a mean-field microkinetic model on r2SCAN+rVV10//rev-vdW-DF2 (worse than guessing on published processes) run on thermal ALD of PtSi on Si-terminated PtSi(011) (b < a < c setting) using Pt(PF₃)₄ followed by SiH₃Cl, doses: 10 Pa for 2 s then 100 Pa for 10 s, with 5 s purges (remark: this model missed its lab check; growth from the precursor alone may be false; some by-products' volatility is assumed; saturation is unsure, as dense layers rebuild the surface; unlimited, CVD-like growth from an endless supply of gas) finished: net Pt growth per cycle (300 °C) = 0.23 atoms/nm², net Si growth per cycle (300 °C) = 0.23 atoms/nm², net Pt growth per cycle (400 °C) = 5.1 atoms/nm², net Si growth per cycle (400 °C) = 5.1 atoms/nm²